- CsPd2As2 (cesium palladium arsenide) (C2/m, monoclinic): GGA-PBEsol shear modulus μ 16 GPa, Young's modulus 42 GPa
- Na3VSe4 (sodium vanadium selenide) (P21/c, monoclinic): r2SCAN+rVV10 shear modulus μ 9 GPa, Young's modulus 25 GPa